Computed values

r²SCAN run on Zn5Fe6 in C2/m finished: B0 = 123 GPa